Simulation summary

With SevenNet-0 (machine-learned potential), we obtain for Lu2InGaO6 [P-6m2] a lowest q = 0 optical phonon frequency ν_opt (minus sign if imaginary) of -40.74 1/cm.